* amorphous Zr13.5La13.2Hf9.9O57.1N6.3: r2SCAN+rVV10 (remark: a learned potential made the glass) density 6.729 g/cm³, Young's modulus 110 GPa, mean coordination of the cations 6.34, mean bond length 2.258 Å, formation energy -3.50 eV/atom
* amorphous La23.9Zr13.4O62.7: r2SCAN+rVV10 (remark: a learned potential made the glass) density 5.994 g/cm³, Young's modulus 96.2 GPa, mean coordination of the cations 6.60, mean bond length 2.361 Å, formation energy -3.71 eV/atom
* amorphous antimony-tellurium-sulfur (9 at.% Sb, 53 at.% Te and 38 at.% S): r2SCAN+rVV10 (remark: a learned potential made the glass) density 4.770 g/cm³, Young's modulus 18.9 GPa, mean coordination 2.24, mean bond length 2.594 Å, formation energy 0.0681 eV/atom
* amorphous Si51B42K7 oxide: r2SCAN+rVV10 (remark: a learned potential made the glass) density 2.144 g/cm³, Young's modulus 43.3 GPa, mean coordination of the cations 3.90, mean bond length 1.715 Å, formation energy -2.77 eV/atom
* amorphous Hf19.5Nb7.6Bi6O66.9: r2SCAN+rVV10 (remark: a learned potential made the glass) density 7.899 g/cm³, Young's modulus 99.5 GPa, mean coordination of the cations 5.98, mean bond length 2.105 Å, formation energy -3.13 eV/atom
* amorphous germanium-tellurium-sulfur (27 at.% Ge, 23 at.% Te and 50 at.% S): r2SCAN+rVV10 (remark: a learned potential made the glass) density 3.512 g/cm³, Young's modulus 15.6 GPa, mean coordination 2.55, mean bond length 2.341 Å, formation energy -0.191 eV/atom
* amorphous gallium-germanium-antimony-tellurium (20 at.% Ga, 10 at.% Ge, 32 at.% Sb and 38 at.% Te): r2SCAN+rVV10 (remark: a learned potential made the glass) density 5.699 g/cm³, Young's modulus 33.4 GPa, mean coordination 3.18, mean bond length 2.738 Å, formation energy -0.0652 eV/atom
* amorphous Si69Al31 oxynitride with 50% N: r2SCAN+rVV10 (remark: a learned potential made the glass) density 2.958 g/cm³, Young's modulus 180 GPa, mean coordination of the cations 4.11, mean bond length 1.748 Å, formation energy -2.00 eV/atom